When the reaction Si-OH + NH3 → Si-NH2 + H2O of one molecule with one Si-OH bond in non-crystalline SiO₂ with 1 mol of OH per 6 mol of Si (simulation cell Si₃₆O₇₅H₆) (at one 1.61 Å bond picked as typical, with the attacked Si bonded to 4 O, and the leaving O to 1 H and 1 Si at an angle of 125° to the bond, with the molecule beside it, before it reacts) is calculated with r2SCAN+rVV10 (remark: the glass is a bond-switching model), the atoms-in-molecules (AIM) charge on the Si undergoing attack is 3.26 e, the net atomic charge of the leaving O from Bader analysis is -1.43 e, the partial charge (Bader) on the molecule's N is -1.32 e and the partial charge (Bader) on the transferred H is 0.46 e.
We ran r2SCAN+rVV10 on the reaction Si-CH3 + HF → Si-F + CH4 of one molecule with one Si-CH3 bond in hydrogenated amorphous silicon carbonitride (SiCN:H) with 39% H (modelled as Si36N22C28H54) (at one 1.87 Å bond picked as typical, with the attacked Si bonded to 2 N and 2 C, and the leaving C to 3 H and 1 Si at angles of 107°, 111° and 115° to the bond, in the product) (remark: the glass is a bond-switching model) and found that its atoms-in-molecules (AIM) charge on the Si undergoing attack is 3.04 e and its partial charge (Bader) on the molecule's F is -0.87 e.
We ran r2SCAN+rVV10 on the reaction Si-Si + HCl → Si-Cl + H-Si of one molecule with one Si-Si bond in amorphous SiC:H with a hydrogen content of 42 at.% (simulation cell Si₄₀C₄₄H₆₀) (at one 2.4 Å bond picked for a low transition state, with the attacked Si bonded to 3 C and 1 Si, and the leaving Si to 3 C and 1 Si at angles of 96°, 101° and 118° to the bond, at the transition state) (remark: the glass is a bond-switching model) and found that its atoms-in-molecules (AIM) charge on the Si undergoing attack is 2.44 e, its net atomic charge of the leaving Si from Bader analysis is 2.30 e, its partial charge (Bader) on the molecule's Cl is -0.57 e and its partial charge (Bader) on the transferred H is -0.23 e.
When the reaction Si-O + CH3OH → Si-OCH3 + H-O of one molecule with one Si-O bond in amorphous organosilicate dielectric (SiCOH) averaging 0.67 methyl groups per silicon atom (simulated as Si₂₇C₁₈O₄₅H₅₄) (at one 1.63 Å bond picked for a low transition state and for a low product, with the attacked Si bonded to 4 O, and the leaving O to 2 Si at an angle of 126° to the bond, in the product) is calculated with r2SCAN+rVV10 (remark: the glass is a bond-switching model), the atoms-in-molecules (AIM) charge on the Si undergoing attack is 3.25 e, the net atomic charge of the leaving O from Bader analysis is -1.46 e, the partial charge (Bader) on the molecule's O is -1.40 e and the partial charge (Bader) on the transferred H is 0.65 e.
When the reaction Si-N + HF → Si-F + H-N of one molecule with one Si-N bond in amorphous Si₂₈B₂₄N₅₄C₈H₁₀ cell representing SiBCN with 8 at.% H (at one 1.67 Å bond picked as typical, with the attacked Si bonded to 3 N and 1 C, and the leaving N to 3 Si at angles of 124° and 140° to the bond, before the molecule comes) is calculated with r2SCAN+rVV10 (remark: the glass is a bond-switching model), the atoms-in-molecules (AIM) charge on the Si undergoing attack is 2.98 e and the net atomic charge of the leaving N from Bader analysis is -2.33 e.
We ran r2SCAN+rVV10 on the reaction Si-O + H2O → Si-OH + H-O of one molecule with one Si-O bond in fluorosilicate glass (SiOF) with 7% F (modelled as Si36F8O68) (at one 1.62 Å bond picked as typical, with the attacked Si bonded to 4 O, and the leaving O to 2 Si at an angle of 135° to the bond, with the molecule beside it, before it reacts) (remark: the glass is a bond-switching model) and found that its atoms-in-molecules (AIM) charge on the Si undergoing attack is 3.27 e, its net atomic charge of the leaving O from Bader analysis is -1.63 e, its partial charge (Bader) on the molecule's O is -1.25 e and its partial charge (Bader) on the transferred H is 0.62 e.
We ran r2SCAN+rVV10 on the reaction Si-N + HF → Si-F + H-N of one molecule with one Si-N bond in a-Si₂N₂O (transition state at one 1.75 Å bond chosen for its low TS energy, attacked Si coordinated by 4 N, leaving N by 3 Si at 115° and 154° to that bond) (remark: a learned potential made the glass; the attacked bond doesn't fully break) and found that its atoms-in-molecules (AIM) charge on the Si undergoing attack is 3.09 e, its net atomic charge of the leaving N from Bader analysis is -2.13 e, its partial charge (Bader) on the molecule's F is -0.81 e and its partial charge (Bader) on the transferred H is 0.58 e.
We ran r2SCAN+rVV10 on the reaction Si-O + HCl → Si-Cl + H-O of one molecule with one Si-O bond in a-SiO₂ (at one typical 1.62 Å bond of the attacked SiO4 unit, leaving O shared by 2 Si with a bond angle of 140°, molecule adjacent prior to reaction) (remark: a learned potential made the glass) and found that its atoms-in-molecules (AIM) charge on the Si undergoing attack is 3.26 e, its net atomic charge of the leaving O from Bader analysis is -1.63 e, its partial charge (Bader) on the molecule's Cl is -0.32 e and its partial charge (Bader) on the transferred H is 0.32 e.